Relaxed structures from a DFT study of Na on Cd's site at the Cd core of the 30° Shockley partial in CdTe (F-43m)

They can include metastable forms and reference structures, such as a clean host or a free molecule. Learned potentials proposed many of the starting structures, and made any amorphous part.

The defect in the perfect supercell (Cd287NaTe288, charge +1), relaxed in r2SCAN:
576
Lattice="24.0947 -22.7167 0 24.0947 22.7167 0 0 0 18.5481" pbc="T T T"
Te 24.096 -19.88 0
Cd 26.773 -18.935 0.002
Te 18.74 -16.089 0
Te 26.768 -16.096 0.002
Cd 21.419 -15.146 0.001
Cd 29.445 -15.149 0.003
Te 13.386 -12.305 -0.001
Te 21.415 -12.306 0.001
Te 29.439 -12.311 0.004
Cd 16.063 -11.359 0
Cd 24.094 -11.362 0.002
Cd 32.119 -11.361 0
Te 16.063 -8.519 0
Te 24.088 -8.522 0.001
Te 32.077 -8.525 0.023
Cd 10.71 -7.573 0
Cd 18.739 -7.572 0.001
Cd 26.766 -7.575 0.001
Te 10.711 -4.733 0
Te 18.741 -4.732 0.001
Te 26.773 -4.735 0.001
Te 34.811 -4.744 0.005
Cd 5.356 -3.788 0
Cd 13.387 -3.786 0.001
Cd 21.419 -3.788 0.001
Te 29.452 -0.952 -0.001
Te 5.357 -0.949 0
Te 13.387 -0.946 0.001
Te 21.419 -0.948 0
Te 37.472 -0.911 0.013
Te 45.518 -0.949 -0.001
Cd 0.003 -0.004 0
Cd 8.033 -0.002 0.001
Cd 16.063 0.002 0.001
Cd 24.096 -0.001 0
Te 8.033 2.836 0.002
Te 16.063 2.841 0.001
Te 24.095 2.839 0
Te 32.127 2.834 -0.002
Te 40.159 2.848 0
Cd 10.71 3.785 0.003
Cd 18.74 3.786 -0.001
Cd 26.772 3.785 -0.001
Cd 34.801 3.787 -0.001
Cd 42.838 3.787 0
Te 10.711 6.623 0.003
Te 26.771 6.624 -0.002
Te 34.802 6.628 -0.001
Cd 13.385 7.591 0.001
Cd 21.412 7.58 0
Cd 29.448 7.569 -0.001
Cd 37.48 7.571 0
Te 29.449 10.409 -0.002
Cd 16.083 11.369 0.042
Cd 24.087 11.361 -0.001
Cd 32.124 11.357 -0.001
Te 32.13 14.197 -0.001
Cd 18.739 15.12 0.035
Te 26.775 17.983 -0.002
Te 16.118 14.162 0.079
Cd 22.755 -18.936 2.318
Te 22.753 -16.095 2.319
Te 30.79 -16.091 2.32
Cd 17.402 -15.146 2.32
Cd 25.431 -15.15 2.321
Te 17.4 -12.305 2.319
Te 25.427 -12.31 2.322
Te 33.47 -12.3 2.317
Cd 12.046 -11.36 2.318
Cd 20.078 -11.36 2.32
Cd 28.105 -11.364 2.323
Cd 36.151 -11.343 2.304
Te 12.049 -8.52 2.317
Te 20.075 -8.52 2.319
Te 28.085 -8.524 2.328
Te 36.145 -8.506 2.31
Cd 14.725 -7.573 2.318
Cd 22.753 -7.575 2.32
Cd 30.757 -7.574 2.338
Cd 38.853 -7.6 2.321
Te 6.696 -4.734 2.318
Te 14.726 -4.733 2.319
Te 22.757 -4.735 2.319
Te 30.785 -4.733 2.322
Te 38.81 -4.742 2.311
Cd 9.371 -3.788 2.319
Cd 17.402 -3.786 2.319
Cd 25.435 -3.789 2.318
Cd 33.47 -3.797 2.309
Cd 41.487 -3.805 2.299
Te 33.462 -0.951 2.32
Te 41.494 -0.955 2.312
Te 1.343 -0.946 2.319
Te 9.372 -0.949 2.32
Te 17.402 -0.946 2.319
Te 25.434 -0.948 2.318
Cd 4.019 -0.001 2.319
Cd 12.048 -0.002 2.321
Cd 20.08 -0.002 2.318
Cd 28.112 -0.004 2.315
Cd 36.133 0.013 2.329
Cd 44.169 -0.009 2.314
Te 4.019 2.839 2.32
Te 12.048 2.837 2.322
Te 20.079 2.837 2.318
Te 28.11 2.836 2.317
Te 44.173 2.834 2.317
Te 36.138 2.853 2.322
Cd 6.695 3.787 2.32
Cd 14.723 3.788 2.321
Cd 22.755 3.787 2.318
Cd 30.788 3.781 2.316
Cd 38.82 3.786 2.32
Te 14.722 6.625 2.319
Te 22.755 6.626 2.316
Te 30.787 6.622 2.316
Te 38.819 6.627 2.319
Cd 17.408 7.545 2.331
Cd 9.372 7.579 2.318
Cd 25.431 7.572 2.317
Cd 33.462 7.571 2.317
Te 17.419 10.375 2.345
Te 25.433 10.411 2.315
Te 33.465 10.411 2.317
Cd 20.078 11.36 2.323
Cd 28.109 11.357 2.317
Te 20.121 14.195 2.34
Te 28.116 14.196 2.315
Cd 22.786 15.146 2.328
Cd 30.79 15.143 2.317
Te 22.762 17.986 2.316
Cd 25.436 18.93 2.317
Te 24.095 -19.88 4.637
Cd 26.772 -18.933 4.638
Te 18.739 -16.095 4.637
Te 26.772 -16.093 4.638
Cd 21.416 -15.149 4.638
Cd 29.45 -15.145 4.638
Te 13.385 -12.306 4.637
Te 21.414 -12.308 4.638
Te 29.45 -12.306 4.639
Cd 16.062 -11.361 4.637
Cd 24.091 -11.363 4.64
Cd 32.13 -11.358 4.636
Te 16.061 -8.52 4.637
Te 24.083 -8.522 4.641
Te 32.123 -8.518 4.639
Cd 10.712 -7.573 4.636
Cd 18.737 -7.573 4.637
Cd 26.758 -7.573 4.647
Cd 34.807 -7.579 4.625
Te 10.712 -4.734 4.637
Te 18.74 -4.733 4.637
Te 26.769 -4.733 4.639
Te 34.801 -4.735 4.636
Te 42.831 -4.736 4.629
Cd 5.357 -3.786 4.637
Cd 13.387 -3.787 4.638
Cd 21.418 -3.789 4.636
Cd 29.448 -3.787 4.638
Cd 37.483 -3.794 4.625
Te 21.419 -0.95 4.635
Te 45.511 -0.951 4.634
Te 5.358 -0.947 4.638
Te 13.388 -0.947 4.639
Te 29.445 -0.947 4.638
Te 37.478 -0.948 4.635
Cd 8.034 0.001 4.638
Cd 16.064 0 4.639
Cd 24.095 -0.001 4.636
Cd 32.124 -0.005 4.636
Cd 40.158 -0.011 4.631
Te 8.034 2.84 4.638
Te 16.063 2.839 4.639
Te 24.095 2.838 4.635
Te 32.123 2.837 4.637
Te 40.157 2.834 4.635
Cd 10.71 3.791 4.639
Cd 18.744 3.772 4.643
Cd 26.772 3.784 4.635
Cd 34.798 3.789 4.641
Cd 42.834 3.78 4.636
Te 10.711 6.63 4.638
Te 18.75 6.608 4.649
Te 26.772 6.624 4.634
Te 34.801 6.629 4.637
Cd 13.388 7.581 4.637
Cd 21.421 7.57 4.639
Cd 29.448 7.569 4.635
Cd 37.479 7.57 4.638
Te 13.386 10.419 4.633
Te 21.425 10.407 4.64
Te 29.45 10.409 4.634
Cd 16.068 11.357 4.638
Cd 24.099 11.355 4.638
Cd 32.125 11.357 4.635
Te 24.117 14.194 4.645
Te 32.132 14.197 4.634
Cd 18.743 15.137 4.634
Cd 26.789 15.145 4.64
Te 26.777 17.984 4.636
Cd 21.413 18.923 4.633
Cd 24.092 22.712 4.636
Te 16.07 14.193 4.663
Cd 22.756 -18.935 6.955
Te 22.756 -16.094 6.955
Te 30.79 -16.09 6.957
Cd 17.4 -15.149 6.955
Cd 25.434 -15.148 6.956
Te 17.398 -12.308 6.955
Te 25.433 -12.307 6.957
Te 33.467 -12.301 6.957
Cd 12.046 -11.36 6.955
Cd 20.075 -11.362 6.956
Cd 28.112 -11.36 6.957
Te 12.048 -8.52 6.955
Te 20.07 -8.521 6.956
Te 28.107 -8.52 6.957
Te 36.134 -8.515 6.956
Cd 14.724 -7.574 6.956
Cd 22.745 -7.573 6.957
Cd 30.788 -7.575 6.957
Cd 38.811 -7.569 6.954
Te 6.698 -4.732 6.954
Te 14.726 -4.734 6.956
Te 22.753 -4.734 6.957
Te 30.785 -4.734 6.956
Te 38.814 -4.728 6.953
Cd 9.373 -3.785 6.955
Cd 17.402 -3.787 6.956
Cd 25.431 -3.786 6.957
Cd 33.466 -3.793 6.955
Cd 41.496 -3.798 6.953
Te 41.495 -0.953 6.953
Te 1.34 -0.948 6.954
Te 9.374 -0.946 6.956
Te 17.402 -0.948 6.957
Te 25.43 -0.946 6.956
Te 33.462 -0.95 6.954
Cd 4.016 -0.001 6.955
Cd 12.049 0.003 6.956
Cd 20.082 -0.011 6.957
Cd 28.107 0 6.955
Cd 36.141 -0.006 6.953
Cd 44.172 -0.008 6.953
Te 4.017 2.839 6.956
Te 12.049 2.842 6.957
Te 20.086 2.827 6.958
Te 28.107 2.84 6.955
Te 36.14 2.838 6.953
Te 44.173 2.835 6.954
Cd 6.694 3.787 6.957
Cd 14.725 3.791 6.957
Cd 22.759 3.782 6.957
Cd 30.784 3.784 6.954
Cd 38.819 3.779 6.953
Te 14.724 6.63 6.958
Te 22.761 6.621 6.956
Te 30.785 6.624 6.954
Te 38.818 6.621 6.954
Cd 9.373 7.577 6.957
Cd 17.403 7.57 6.958
Cd 25.437 7.568 6.956
Cd 33.46 7.574 6.954
Te 17.407 10.406 6.958
Te 25.441 10.407 6.955
Te 33.463 10.413 6.954
Cd 12.054 11.362 6.957
Cd 20.081 11.357 6.956
Cd 28.115 11.355 6.955
Te 20.089 14.196 6.954
Te 28.128 14.194 6.954
Cd 22.762 15.143 6.954
Cd 30.801 15.145 6.955
Te 22.756 17.983 6.953
Cd 25.433 18.928 6.954
Te 16.07 14.194 9.246
Te 24.095 -19.88 9.273
Cd 26.772 -18.933 9.274
Te 18.739 -16.095 9.273
Te 26.773 -16.093 9.274
Cd 21.416 -15.149 9.273
Cd 29.451 -15.145 9.276
Te 13.385 -12.306 9.273
Te 21.414 -12.308 9.274
Te 29.45 -12.305 9.276
Cd 16.062 -11.36 9.274
Cd 24.092 -11.362 9.273
Cd 32.131 -11.358 9.28
Te 16.061 -8.52 9.275
Te 24.083 -8.522 9.272
Te 32.123 -8.518 9.275
Cd 10.712 -7.573 9.275
Cd 18.737 -7.573 9.276
Cd 26.758 -7.573 9.267
Cd 34.808 -7.578 9.288
Te 10.712 -4.733 9.274
Te 18.74 -4.733 9.276
Te 26.769 -4.733 9.274
Te 34.802 -4.734 9.273
Te 42.832 -4.736 9.276
Cd 5.358 -3.785 9.273
Cd 13.387 -3.786 9.274
Cd 21.418 -3.789 9.277
Cd 29.448 -3.787 9.274
Cd 37.484 -3.793 9.281
Te 21.419 -0.95 9.278
Te 45.511 -0.951 9.273
Te 5.359 -0.946 9.273
Te 13.388 -0.947 9.274
Te 29.445 -0.946 9.273
Te 37.478 -0.947 9.27
Cd 8.034 0.002 9.274
Cd 16.064 0.001 9.275
Cd 24.096 -0.001 9.277
Cd 32.124 -0.005 9.272
Cd 40.158 -0.01 9.275
Te 8.034 2.841 9.274
Te 16.063 2.84 9.276
Te 24.095 2.838 9.278
Te 32.123 2.838 9.272
Te 40.157 2.834 9.272
Cd 10.71 3.792 9.275
Cd 18.744 3.773 9.273
Cd 26.772 3.784 9.277
Cd 34.798 3.79 9.266
Cd 42.834 3.78 9.273
Te 10.711 6.63 9.277
Te 18.749 6.61 9.267
Te 26.772 6.624 9.277
Te 34.801 6.63 9.271
Cd 13.388 7.582 9.278
Cd 21.421 7.57 9.274
Cd 29.449 7.569 9.275
Cd 37.479 7.571 9.271
Te 13.386 10.42 9.281
Te 21.425 10.408 9.272
Te 29.451 10.409 9.275
Cd 16.068 11.358 9.277
Cd 24.099 11.355 9.272
Cd 32.126 11.358 9.275
Te 24.118 14.194 9.262
Te 32.132 14.197 9.275
Cd 18.744 15.138 9.274
Cd 26.789 15.145 9.269
Te 26.777 17.984 9.271
Cd 21.413 18.923 9.274
Cd 24.093 22.712 9.273
Cd 22.755 -18.936 11.592
Te 22.754 -16.095 11.591
Te 30.79 -16.09 11.594
Cd 17.402 -15.145 11.59
Cd 25.431 -15.149 11.592
Te 17.401 -12.305 11.592
Te 25.427 -12.309 11.592
Te 33.47 -12.299 11.598
Cd 12.047 -11.36 11.592
Cd 20.078 -11.36 11.592
Cd 28.106 -11.364 11.592
Cd 36.151 -11.341 11.611
Te 12.05 -8.52 11.593
Te 20.076 -8.52 11.593
Te 28.086 -8.524 11.586
Te 36.145 -8.505 11.602
Cd 14.725 -7.572 11.594
Cd 22.753 -7.575 11.594
Cd 30.758 -7.573 11.577
Cd 38.853 -7.597 11.588
Te 6.696 -4.734 11.591
Te 14.726 -4.732 11.593
Te 22.757 -4.735 11.595
Te 30.785 -4.732 11.589
Te 38.81 -4.739 11.595
Cd 9.372 -3.787 11.592
Cd 17.402 -3.785 11.594
Cd 25.435 -3.789 11.595
Cd 33.471 -3.795 11.601
Cd 41.487 -3.804 11.606
Te 41.495 -0.954 11.593
Te 1.344 -0.946 11.589
Te 9.372 -0.948 11.592
Te 17.402 -0.945 11.594
Te 25.434 -0.948 11.595
Te 33.462 -0.949 11.588
Cd 4.02 0 11.591
Cd 12.048 -0.001 11.593
Cd 20.08 -0.001 11.596
Cd 28.113 -0.004 11.596
Cd 36.132 0.015 11.576
Cd 44.17 -0.008 11.593
Te 4.019 2.84 11.592
Te 12.048 2.838 11.592
Te 20.08 2.838 11.597
Te 28.111 2.837 11.594
Te 44.173 2.835 11.591
Te 36.138 2.854 11.585
Cd 6.696 3.788 11.594
Cd 14.723 3.789 11.595
Cd 22.756 3.787 11.595
Cd 30.788 3.781 11.593
Cd 38.82 3.787 11.587
Te 14.722 6.626 11.597
Te 22.755 6.626 11.597
Te 30.788 6.622 11.593
Te 38.819 6.628 11.59
Cd 17.408 7.547 11.585
Cd 9.373 7.58 11.598
Cd 25.432 7.573 11.594
Cd 33.463 7.571 11.592
Te 17.418 10.378 11.571
Te 25.433 10.411 11.595
Te 33.465 10.411 11.593
Cd 20.078 11.36 11.589
Cd 28.109 11.357 11.593
Te 20.123 14.196 11.566
Te 28.116 14.196 11.593
Cd 22.788 15.146 11.58
Cd 30.791 15.144 11.593
Te 22.763 17.986 11.59
Cd 25.437 18.931 11.591
Te 16.121 14.162 13.825
Te 24.096 -19.879 13.909
Cd 26.773 -18.934 13.91
Te 18.741 -16.088 13.909
Te 26.769 -16.095 13.911
Cd 21.419 -15.145 13.91
Cd 29.446 -15.148 13.911
Te 13.386 -12.304 13.911
Te 21.415 -12.305 13.911
Te 29.44 -12.311 13.911
Cd 16.063 -11.359 13.911
Cd 24.094 -11.361 13.912
Cd 32.12 -11.36 13.916
Te 16.063 -8.519 13.911
Te 24.088 -8.521 13.912
Te 32.078 -8.524 13.891
Cd 10.71 -7.573 13.911
Cd 18.739 -7.572 13.912
Cd 26.766 -7.575 13.913
Cd 34.766 -7.599 13.932
Te 10.711 -4.733 13.911
Te 18.741 -4.732 13.912
Te 26.774 -4.735 13.912
Te 34.812 -4.742 13.904
Te 42.838 -4.739 13.918
Cd 5.356 -3.788 13.91
Cd 13.387 -3.785 13.912
Cd 21.419 -3.788 13.913
Cd 29.456 -3.794 13.915
Cd 37.489 -3.753 13.922
Te 29.452 -0.951 13.912
Te 5.358 -0.949 13.91
Te 13.387 -0.946 13.912
Te 21.419 -0.948 13.913
Te 37.471 -0.907 13.891
Te 45.519 -0.948 13.908
Cd 0.004 -0.004 13.908
Cd 8.034 -0.002 13.911
Cd 16.063 0.003 13.913
Cd 24.096 -0.001 13.913
Cd 32.133 -0.008 13.913
Cd 40.158 0.005 13.91
Te 8.034 2.837 13.911
Te 16.063 2.842 13.913
Te 24.095 2.839 13.913
Te 32.127 2.835 13.911
Te 40.159 2.85 13.907
Cd 10.71 3.786 13.911
Cd 18.74 3.787 13.915
Cd 26.772 3.785 13.912
Cd 34.801 3.787 13.909
Cd 42.838 3.788 13.908
Te 10.711 6.623 13.912
Te 18.739 6.624 13.917
Te 26.771 6.624 13.912
Te 34.803 6.628 13.91
Cd 13.385 7.591 13.915
Cd 21.413 7.58 13.913
Cd 29.448 7.57 13.911
Cd 37.48 7.572 13.909
Te 13.39 10.422 13.926
Te 21.412 10.418 13.915
Te 29.449 10.41 13.911
Cd 16.082 11.367 13.878
Cd 24.087 11.361 13.911
Cd 32.124 11.357 13.911
Te 24.102 14.2 13.912
Te 32.13 14.197 13.911
Cd 18.741 15.121 13.871
Cd 26.776 15.143 13.912
Te 26.776 17.983 13.909
Cd 21.409 18.924 13.909
Cd 22.766 -18.927 16.229
Te 22.757 -16.087 16.23
Te 30.77 -16.11 16.231
Cd 17.403 -15.145 16.229
Cd 25.436 -15.146 16.23
Te 17.401 -12.304 16.229
Te 25.43 -12.307 16.231
Te 33.427 -12.345 16.232
Cd 12.047 -11.36 16.229
Cd 20.079 -11.36 16.23
Cd 28.109 -11.361 16.231
Cd 36.089 -11.35 16.233
Te 36.024 -8.557 16.23
Te 12.049 -8.519 16.229
Te 20.076 -8.519 16.23
Te 28.1 -8.522 16.231
Cd 14.725 -7.572 16.23
Cd 22.753 -7.575 16.231
Cd 30.784 -7.581 16.231
Na 38.804 -7.553 16.227
Te 6.696 -4.733 16.229
Te 14.726 -4.732 16.23
Te 22.757 -4.734 16.231
Te 30.796 -4.738 16.23
Te 38.82 -4.596 16.227
Cd 9.372 -3.787 16.23
Cd 17.402 -3.785 16.231
Cd 25.436 -3.789 16.231
Cd 33.487 -3.806 16.229
Cd 41.482 -3.752 16.226
Te 1.339 -0.951 16.228
Te 33.471 -0.956 16.228
Te 9.373 -0.947 16.23
Te 17.402 -0.945 16.231
Te 25.435 -0.948 16.23
Te 41.519 -0.907 16.227
Cd 4.015 -0.009 16.229
Cd 12.048 0.001 16.231
Cd 20.08 -0.002 16.231
Cd 28.114 -0.005 16.23
Cd 36.145 0.003 16.228
Cd 44.194 0.015 16.227
Te 4.01 2.83 16.23
Te 12.049 2.84 16.231
Te 20.081 2.837 16.231
Te 28.111 2.836 16.23
Te 36.141 2.848 16.228
Te 44.182 2.854 16.228
Cd 6.687 3.77 16.231
Cd 14.724 3.793 16.232
Cd 22.756 3.789 16.231
Cd 30.789 3.781 16.229
Cd 38.82 3.787 16.228
Te 14.724 6.631 16.232
Te 22.753 6.628 16.23
Te 30.788 6.622 16.229
Te 38.819 6.629 16.228
Cd 9.353 7.541 16.232
Cd 17.398 7.591 16.232
Cd 25.43 7.574 16.23
Cd 33.462 7.572 16.229
Te 17.388 10.421 16.232
Te 25.431 10.413 16.229
Te 33.465 10.412 16.229
Cd 20.057 11.376 16.23
Cd 28.107 11.356 16.229
Te 20.073 14.211 16.227
Te 28.117 14.196 16.228
Cd 22.744 15.141 16.228
Cd 30.791 15.144 16.229
Te 22.758 17.983 16.227
Cd 25.432 18.925 16.228
Cd 34.764 -7.602 18.53
Te 42.837 -4.74 18.535
Cd 29.455 -3.794 18.545
Cd 37.488 -3.757 18.534
Cd 32.132 -0.009 18.544
Cd 40.158 0.003 18.544
Te 18.739 6.624 18.546
Te 13.391 10.421 18.538
Te 21.411 10.417 18.544
Te 24.101 14.199 18.543
Cd 26.775 15.143 18.545
Cd 21.408 18.923 18.545
